r2SCAN+rVV10 gives a gain peak (mostly the O-H stretch of hydrogen-bonded OH bonded to Si) in the infrared difference spectrum (after less before, reacting groups only, field normal to the surface, 20 cm-1 line width) of the step O-MoOCl3* + H2O → O-MoOCl2(OH)* + HCl (earlier: MoOCl4 binds at O-H and loses Cl as HCl) on OH-terminated α-cristobalite SiO2(101) with 4.9 single Si-OH groups per nm² (1.6 nm² cell) (remark: not checked against measurements; the product may have lower forms) an infrared intensity gained (per cell, as that of one line of the same height) of 260 km/mol.